Computed values

Crystal	Space group	Functional	Remark	Harmonic mean of the directional hole effective masses [m_0]
rubidium silver cadmium selenide RbAgCdSe2	No. 119	r²SCAN	doubtful	1.389